Calculated properties

CaScCu2Ga2 in P-3m1 by r2SCAN => colour CIELAB (L*) 76, colour CIELAB (a*) 1, colour CIELAB (b*) 6, colour CIELAB (C*) 6
YbCo2Al8 in Pbam by r2SCAN => colour CIELAB (L*) 78, colour CIELAB (a*) 2, colour CIELAB (b*) 2, colour CIELAB (C*) 2
Ba2GaSnN in P21/m by r²SCAN+rVV10 => colour CIELAB (L*) 67, colour CIELAB (a*) -3, colour CIELAB (b*) 3, colour CIELAB (C*) 4
La2Zn3Ga5 in Ibam by r2SCAN => colour CIELAB (L*) 81, colour CIELAB (a*) 0.00, colour CIELAB (b*) 0.00, colour CIELAB (C*) 1
SrRh2Zn2 in I4/mmm by r2SCAN => colour CIELAB (L*) 79, colour CIELAB (a*) 3, colour CIELAB (b*) 9, colour CIELAB (C*) 10
InVF2 in R-3m by r²SCAN+U+rVV10 => colour CIELAB (L*) 85, colour CIELAB (a*) 0.00, colour CIELAB (b*) 0.00, colour CIELAB (C*) 0.00
Y3Cu4Al2 in C2/m by r2SCAN => colour CIELAB (L*) 80, colour CIELAB (a*) 1, colour CIELAB (b*) 14, colour CIELAB (C*) 14
Mg2Pd3Zn2 in Cmmm by r2SCAN => colour CIELAB (L*) 85, colour CIELAB (a*) 1, colour CIELAB (b*) 11, colour CIELAB (C*) 11